First-principles data

Calculations on a magnesium atom occupying a hafnium lattice site adjacent to a lithium interstitial defect in monoclinic HfO$_2$ with HSE06 hybrid DFT (remark: the host may rearrange around Mg_Hf–Li_i(+1)) yield a μ$_{spin}$(q = +1) of 0 Bohr magnetons.